Compound	Case	Method	Remark	E$_{a}$ relative to separately adsorbed reactants [eV]
ALD surface step CH$_{3}$OH* + F* → CH$_{3}$O* + HF* on Rh(111) with 9.9 nm⁻² of preadsorbed F	A = 1.01 nm²	rev-vdW-DF2	this method missed its lab check on clean surfaces' barriers	0.75
reaction Hf(N(CH3)2)3(Cp)* + H* → Hf(N(CH3)2)3* + CpH* on Hf/N-terminated HfN(100)	-	r²SCAN+rVV10//rev-vdW-DF2	the same calculation in rev-vdW-DF2 missed its lab check; the path may rise further; only an estimate, as no saddle converged	2.76
ALD surface step CH$_{3}$CH$_{2}$OH* + O* → CH$_{3}$CH$_{2}$O* + OH* on Ru(0001) with 9.8 nm⁻² of preadsorbed O	A = 1.02 nm²	optB88-vdW//rev-vdW-DF2	the same calculation in rev-vdW-DF2 missed its lab check on clean surfaces' barriers; a lower minimum lies just before the saddle	0.34
the reaction CCHCHCHCHC* + O* → CCHCHCHCC* + OH* on Ir(100)	-	optB88-vdW//rev-vdW-DF2	the same calculation in rev-vdW-DF2 missed its lab check	1.19
reaction ZrF$_{4}$* + AlH$_{3}$* → AlH$_{3}$F* + ZrF$_{3}$* on Al-terminated D023-ZrAl$_{3}$(110)	-	optB88-vdW//rev-vdW-DF2	the same calculation in rev-vdW-DF2 missed its lab check	1.31
reaction Mo(CH2CHCH2)Cp(CO)2* + O* → Mo(CH2CHCH2)Cp(CO)* + CO2* on Mo(321) precovered with 10.8 O per nm²	A = 1.67 nm²	RPBE//rev-vdW-DF2	an adsorbed state may be short-lived; it may split as it lands; the barrier may be far too high, as the path may not begin at the reactant's lowest pose; the layer rearranges into a higher form than its reference, and a lower one may exist; only an estimate, as no saddle converged	3.19